First-principles data

[r²SCAN] amorphous form of InGaZnO4, H atom (of a hydroxyl; nearest O at 0.973 and 2.13 Å; its O has In at 2.24 Å (which has 5 O), In at 2.28 Å (6 O), In at 2.40 Å (5 O)) at interstitial H (charge -1; as a hydroxyl; nearest metals Zn at 2.4 Å, Zn at 2.6 Å, In at 2.8 Å, In at 2.8 Å and In at 2.9 Å) (remark: such values missed their lab check, which had only other elements; a learned potential made the glass; it may ionize in a larger cell; metals trap two of the electrons, and in HSE06 such forms are almost never as stable as charge +1): quadrupolar coupling C_Q(²H) = 0.276 MHz, asymmetry η_Q of the quadrupole coupling tensor = 0.04